DFT results

At the PET-MAD-S 1.6 (machine-learned potential) level, BaAu3Si (#107) shows an E_form of -0.60 eV per atom. According to PBE0, Ba3ZnN2O (#123) has a theoretical minimum direct band gap of 1.988 eV.